Simulation summary

a fit to the RPA's screening (on r2SCAN's bands) run on orthorhombic ZnGeN2 (Pna21) finished: inverse screening length = 1.41 Å⁻¹
a fit to the RPA's screening (on r2SCAN's bands) run on SrPdTeO6 (P312) finished: inverse screening length = 1.35 Å⁻¹
a fit to the RPA's screening (on r2SCAN's bands) run on SbSiTe3 (R-3) finished: inverse screening length = 1.13 Å⁻¹
a fit to the RPA's screening (on r2SCAN's bands) run on RuC4O4 (Ibam) finished: inverse screening length = 1.25 Å⁻¹
a fit to the RPA's screening (on r2SCAN's bands) run on K4Hf5O12 (P-3m1) finished: inverse screening length = 1.41 Å⁻¹
a fit to the RPA's screening (on r2SCAN's bands) run on potassium dititanate (C2/m) finished: inverse screening length = 1.35 Å⁻¹
a fit to the RPA's screening (on r2SCAN's bands) run on Zn2SnSe4 (I-42m) finished: inverse screening length = 1.19 Å⁻¹
a fit to the RPA's screening (on r2SCAN's bands) run on Sc2SO6 (P212121) finished: inverse screening length = 1.49 Å⁻¹
a fit to the RPA's screening (on r2SCAN's bands) run on gray selenium finished: inverse screening length = 1.19 Å⁻¹
a fit to the RPA's screening (on r2SCAN's bands) run on ZrSnO4 (Cmmm) finished: inverse screening length = 1.43 Å⁻¹
a fit to the RPA's screening (on r2SCAN's bands) run on Cu2BeSnSe4 (I-4) finished: inverse screening length = 1.21 Å⁻¹
a fit to the RPA's screening (on r2SCAN's bands) run on Al5C3N (P63/mmc) finished: inverse screening length = 1.33 Å⁻¹
a fit to the RPA's screening (on r2SCAN's bands) run on chalcopyrite BeGeAs2 finished: inverse screening length = 1.23 Å⁻¹
a fit to the RPA's screening (on r2SCAN's bands) run on ScNbO4 (C2/m) finished: inverse screening length = 1.34 Å⁻¹
a fit to the RPA's screening (on r2SCAN's bands) run on BaSn2P2 (R-3m) finished: inverse screening length = 1.20 Å⁻¹
a fit to the RPA's screening (on r2SCAN's bands) run on chalcopyrite lithium indium telluride finished: inverse screening length = 1.10 Å⁻¹